With r2SCAN meta-GGA, we obtain for Mg2SnN [R-3m, rhombohedral] a ρλ along the worst axis of 43.4 ×10⁻¹⁶ Ω m².

Calculations on Ti6CoNi2 [Amm2, orthorhombic] with r2SCAN meta-GGA yield a ρλ along the worst axis of 25.8 ×10⁻¹⁶ Ω m².

Calculations on CuAsTe [Pnma] with r2SCAN meta-GGA yield a ρλ along the worst axis of 77.9 ×10⁻¹⁶ Ω m².

With r2SCAN meta-GGA, we obtain for Pd2Al3 [I4/mmm, tetragonal] a ρλ along the worst axis of 16.4 ×10⁻¹⁶ Ω m².

Calculations on Ba2Pd6P3 [P-62m, hexagonal] with r2SCAN meta-GGA yield a ρλ along the worst axis of 47.3 ×10⁻¹⁶ Ω m².

Calculations on Mn2RuIr9 [P4/mmm, tetragonal] with r2SCAN meta-GGA yield a ρλ along the worst axis of 19.0 ×10⁻¹⁶ Ω m².

Calculations on La2Pd4GaGe3 [P-4m2, tetragonal] with r2SCAN meta-GGA yield a ρλ along the worst axis of 30.0 ×10⁻¹⁶ Ω m².

Calculations on Y5BiSb4 [Immm, orthorhombic] with r2SCAN+rVV10 yield a ρλ along the worst axis of 73.1 ×10⁻¹⁶ Ω m².

With r2SCAN meta-GGA, we obtain for NiCu4Zn15 [P4/mmm, tetragonal] a ρλ along the worst axis of 10.3 ×10⁻¹⁶ Ω m².

With r2SCAN meta-GGA, we obtain for MgNiP [P4/nmm, tetragonal] a ρλ along the worst axis of 17.1 ×10⁻¹⁶ Ω m².

Calculations on La2Ni3Al5 [Cmc21, orthorhombic] with r2SCAN meta-GGA yield a ρλ along the worst axis of 39.6 ×10⁻¹⁶ Ω m².

With r2SCAN meta-GGA, we obtain for Ta2Pd9Au [P4/mmm, tetragonal] a ρλ along the worst axis of 78.8 ×10⁻¹⁶ Ω m².

With r2SCAN+rVV10, we obtain for PtBi5 [Cm, monoclinic] a ρλ along the worst axis of 38.2 ×10⁻¹⁶ Ω m².

With r2SCAN meta-GGA, we obtain for Rh5AuIn4 [P4/mmm] a ρλ along the worst axis of 28.9 ×10⁻¹⁶ Ω m².

Calculations on MgMoSn4 [I4/mcm, tetragonal] with r2SCAN meta-GGA yield a ρλ along the worst axis of 26.0 ×10⁻¹⁶ Ω m².

With r2SCAN meta-GGA, we obtain for HfNb4In [Cmmm, orthorhombic] a ρλ along the worst axis of 18.3 ×10⁻¹⁶ Ω m².

Calculations on PdPt4Se8 [R-3m, rhombohedral] with r2SCAN meta-GGA yield a ρλ along the worst axis of 63.3 ×10⁻¹⁶ Ω m².

With r2SCAN meta-GGA, we obtain for BaCuAmS3 [Cmcm, orthorhombic] a ρλ along the worst axis of 418 ×10⁻¹⁶ Ω m² and a current spin polarization of 100 %.

Calculations on PtCu5Au6 [Immm, orthorhombic] with r2SCAN meta-GGA yield a ρλ along the worst axis of 10.9 ×10⁻¹⁶ Ω m².

With r2SCAN meta-GGA, we obtain for SrPdAsO6 [P312, trigonal] a ρλ along the worst axis of 149 ×10⁻¹⁶ Ω m² and a current spin polarization of -100 %.

Calculations on Sr2RuGa2 [C2/m] with r2SCAN meta-GGA yield a ρλ along the worst axis of 63.4 ×10⁻¹⁶ Ω m².

Calculations on Y4Au3Sn [Pmm2, orthorhombic] with r2SCAN meta-GGA yield a ρλ along the worst axis of 86.0 ×10⁻¹⁶ Ω m².

With r2SCAN meta-GGA, we obtain for SrCuZn6 [P4/mmm] a ρλ along the worst axis of 14.9 ×10⁻¹⁶ Ω m².

Calculations on EuBi3O4Cl3 [I4mm, tetragonal] with r2SCAN+rVV10 yield a ρλ along the worst axis of 953 ×10⁻¹⁶ Ω m² and a current spin polarization of -3 %.

With r2SCAN+rVV10, we obtain for C10H8BrS8 [C2/c, monoclinic] a ρλ along the worst axis of 567 ×10⁻¹⁶ Ω m².

Calculations on Ti2CrAu [P4/mmm, tetragonal] with r2SCAN meta-GGA yield a ρλ along the worst axis of 10.3 ×10⁻¹⁶ Ω m² and a current spin polarization of -3 %.

Calculations on LaIrSn [Pnma, orthorhombic] with r2SCAN meta-GGA yield a ρλ along the worst axis of 28.8 ×10⁻¹⁶ Ω m².

With r2SCAN meta-GGA, we obtain for Ti2InN [R-3m] a ρλ along the worst axis of 18.2 ×10⁻¹⁶ Ω m².

Calculations on VCr3Pt12 [P4/mmm] with r2SCAN meta-GGA yield a ρλ along the worst axis of 11.9 ×10⁻¹⁶ Ω m² and a current spin polarization of 14 %.

With r2SCAN meta-GGA, we obtain for La2AlSi2 [P4/mbm, tetragonal] a ρλ along the worst axis of 26.3 ×10⁻¹⁶ Ω m².

Calculations on La6YMg2 [Fmmm] with r2SCAN meta-GGA yield a ρλ along the worst axis of 22.2 ×10⁻¹⁶ Ω m² and a current spin polarization of 7 %.

With r2SCAN meta-GGA, we obtain for Zr2Pd [I4/mcm, tetragonal] a ρλ along the worst axis of 18.4 ×10⁻¹⁶ Ω m².